DFT results

monoclinic Cl6NaNb (P21/c, No. 14) was studied in HSE, where its calculated band gap equals 3.39 eV.
Within HSE, CaLaMn2O6 (Pmn21) is found to have a calculated band gap of 0.00 eV.
rhombohedral Cl6NaTl3V (R-3m, No. 166) was studied in r2SCAN+U+rVV10, where its calculated band gap equals 1.92 eV.
YbHfP2 (R-3m) was studied in HSE, where its calculated band gap equals 0.00 eV.
Within HSE, triclinic C24H35I2NO5 (P1, No. 1) is found to have a calculated band gap of 4.44 eV.
tetragonal As2EuPt2 (P4/nmm, No. 129) was studied in HSE, where its calculated band gap equals 0.00 eV.
Within HSE, trigonal BS (P-3m1, No. 164) is found to have a calculated band gap of 3.03 eV. Experiment gives BS (rhombohedral (r-BS), R-3m) an optical gap of 3.1 eV (powder, absorption onset at 400 nm, p-type, UV-vis absorption).
Within HSE, trigonal Ag2Br9CeK3 (P-3m1, No. 164) is found to have a calculated band gap of 1.00 eV.
monoclinic AsCl5Sr4 (C2/m, No. 12) was studied in r2SCAN+rVV10, where its calculated band gap equals 2.39 eV.
Within HSE, C12H14Br2CdN2 (P21/c) is found to have a calculated band gap of 4.25 eV.
K3HgMn2Cl9 (P-3m1) was studied in HSE, where its calculated band gap equals 2.82 eV.
(SOF3)(AsF6) (Pnma) was studied in r2SCAN+rVV10, where its calculated band gap equals 5.64 eV.